{"compound": "Rb5EuMo4O16", "space_group": "P2/m", "method": "r2SCAN", "net magnetization [T]": 0.15}